At the PBEsol level, NiSi2P3 (space group Imm2) (+2% [100] uniaxial strain) shows a density of states within about 0.2 eV of the Fermi level of 0.262 states/eV per atom, an energy relative to the unstrained cell of 2.810 meV/atom and a uniaxial stress, positive in tension of 2.457 GPa. At the LDA+SOC level, BaCa2Mg (space group Fm-3m) shows a density of states within about 0.2 eV of the Fermi level of 0.775 states/eV per atom. According to r2SCAN+SOC, Sc4Ir2Au (space group R-3m) has a density of states within about 0.2 eV of the Fermi level of 0.432 states/eV per atom. According to r2SCAN+rVV10, B2 TiCo (space group Pm-3m) has a density of states within about 0.2 eV of the Fermi level of 0.597 states/eV per atom, a mean Fermi velocity of 4.214 10⁵ m/s, a spin polarisation near the Fermi level of 65.92 % and a largest spin moment on one atom of 1.360 μB. At the AM05 level, TaWMo4 (space group Cmmm) shows a density of states within about 0.2 eV of the Fermi level of 0.483 states/eV per atom. According to PBEsol, LaCuSi (space group P63/mmc) (-3% [11-20] uniaxial strain) has a density of states within about 0.2 eV of the Fermi level of 0.714 states/eV per atom, an energy relative to the unstrained cell of 7.615 meV/atom and a uniaxial stress, positive in tension of -3.029 GPa. According to LDA, W3N2 (space group R-3m) has a density of states within about 0.2 eV of the Fermi level of 0.495 states/eV per atom. At the LDA level, Hf3WC4 (space group Pm-3m) shows a density of states within about 0.2 eV of the Fermi level of 0.292 states/eV per atom. At the HSE06 level, LaO2 (space group P-1) shows a density of states within about 0.2 eV of the Fermi level of 0.249 states/eV per atom. At the MS2 level, Sc2RuAl (space group Fm-3m) (in the unit cell of Sc2RuCo) shows a density of states within about 0.2 eV of the Fermi level of 0.497 states/eV per atom and a mean Fermi velocity of 4.627 10⁵ m/s. According to HSE06, Pt2PdZn4 (space group I4/mmm) has a density of states within about 0.2 eV of the Fermi level of 0.152 states/eV per atom. At the HSE06 level, Ti4MoCo3 (space group P4/mmm) shows a density of states within about 0.2 eV of the Fermi level of 0.638 states/eV per atom, an elastic constant C11 of 206.0 GPa, an elastic constant C12 of 278.9 GPa, an elastic constant C13 of 92.75 GPa, an elastic constant C33 of 360.5 GPa and an elastic constant C44 of 49.76 GPa. According to HSE06, Sc2TiN3 (space group I4/mmm) has a density of states within about 0.2 eV of the Fermi level of 0.180 states/eV per atom, a shear modulus (Hill average) of 184.7 GPa, a Young's modulus (Hill average) of 441.0 GPa, an elastic constant C11 of 482.6 GPa, an elastic constant C12 of 112.8 GPa and an elastic constant C13 of 122.7 GPa. According to HSE06, W2CrSi2C5 (space group P3m1) has a density of states within about 0.2 eV of the Fermi level of 0.267 states/eV per atom, a spin polarisation near the Fermi level of -17.75 % and a largest spin moment on one atom of 2.185 μB. At the WC level, SrAgIn2Ge (space group I4mm) shows a density of states within about 0.2 eV of the Fermi level of 0.246 states/eV per atom. According to PBEsol, TiAl3-type TaPt3 (in the unit cell of VPt3) has a density of states within about 0.2 eV of the Fermi level of 0.374 states/eV per atom and a mean Fermi velocity of 5.546 10⁵ m/s. According to r2SCAN, NbIrSi2 (space group Pmc21) has a density of states within about 0.2 eV of the Fermi level of 0.310 states/eV per atom. At the r2SCAN level, Nb4AsP3 (space group C2) (+1.5% (001) biaxial strain, out-of-plane dimension fixed) shows a density of states within about 0.2 eV of the Fermi level of 0.120 states/eV per atom, an energy relative to the unstrained cell of 10.28 meV/atom and a mean in-plane stress, positive in tension of 6.428 GPa. At the r2SCAN level, AlTe (space group Fm-3m) (under uniaxial strain of +1.5% in the [001] direction, other dimensions fixed) shows a density of states within about 0.2 eV of the Fermi level of 0.436 states/eV per atom, a mean Fermi velocity of 9.772 10⁵ m/s, an energy relative to the unstrained cell of 1.694 meV/atom and a uniaxial stress, positive in tension of 1.424 GPa. At the r2SCAN level, HfTaCd (space group P4/nmm) shows a density of states within about 0.2 eV of the Fermi level of 0.638 states/eV per atom, a Drude plasma energy (mean over directions) of 3.901 eV, a Drude plasma energy (in the basal plane) of 4.431 eV, a Drude plasma energy (along c) of 2.529 eV, a resistivity times mean free path, ρλ (mean over directions) of 15.33 10⁻¹⁶ Ω m² and a resistivity times mean free path, ρλ (in the basal plane) of 11.81 10⁻¹⁶ Ω m². According to PBEsol, GaB3N3As (space group R3m) has a density of states within about 0.2 eV of the Fermi level of 0.081 states/eV per atom. According to HSEsol, Mg2AuAg (space group Fm-3m) has a density of states within about 0.2 eV of the Fermi level of 0.238 states/eV per atom and a mean Fermi velocity of 14.44 10⁵ m/s. At the MS1 level, V2MoCr (space group F-43m) shows a density of states within about 0.2 eV of the Fermi level of 0.904 states/eV per atom and a mean Fermi velocity of 4.779 10⁵ m/s. At the r2SCAN level, CaTiNbIr2 (space group I-4m2) shows a density of states within about 0.2 eV of the Fermi level of 0.573 states/eV per atom, a Drude plasma energy (mean over directions) of 3.354 eV, a Drude plasma energy (in the basal plane) of 3.234 eV, a Drude plasma energy (along c) of 3.582 eV, a resistivity times mean free path, ρλ (mean over directions) of 18.36 10⁻¹⁶ Ω m² and a resistivity times mean free path, ρλ (in the basal plane) of 20.47 10⁻¹⁶ Ω m².